DFT results

According to r2SCAN, neutral antisite tantalum on the hafnium sublattice in Nb2TaHfN4 (P3m1, No. 156) (simulation box of 32 atoms) has a mean outward shift of the defect site's first shell of neighbours of -0.018 Å and a largest shift of a host atom of 0.018 Å.
Experiment gives bulk MgSe (zinc blende, F-43m) a band gap of 4.05 eV (300 K). At the PBE level, the (110) surface of zinc-blende MgSe (F-43m) (6.3 Å film) shows a calculated band gap of 2.6 eV.